Computed values

Formula  System  Functional  Remark  Mean static dielectric constant at fixed strain  ε$_{zz}$^S (static, z along the film normal)  tr(ε$_{∞}$)/3  Static relative permittivity ε$_{r}$ along the long axis a at constant strain  Clamped static relative permittivity along b  ε$_{c}$ at fixed strain (static, polar axis)
yttrium-doped ZrO$_{2}$ in the polar Pca2_1 phase, Y on 6.25% of cation sites with compensating V_O on 1.56% of O sites  (001) film at -2% biaxial strain, one quasi-random Zr30Y2O63 cell  DFT (PBEsol)  not checked against measurements  25.2  29.0  5.43  21.0  25.7  29.0